Computed values

HSE run on monoclinic HfO2, Ni(i), charge -1, spin 1/2, about C1 symmetry, nucleus: Hf with 7 O at 2.06 to 2.32 Å and 1 Ni at 2.56 Å, 2.56 Å from the atom with the most spin (remark: hardly checked against measurements for such a metal; this charge is never the stable one; the orbital term is left out, and may be large; the isotropic part lacks core polarization) finished: principal ¹⁷⁷Hf hyperfine value (smallest in size) = 10.2 MHz, principal ¹⁷⁷Hf hyperfine value (middle in size) = 13.5 MHz, principal ¹⁷⁷Hf hyperfine value (largest in size) = 23.0 MHz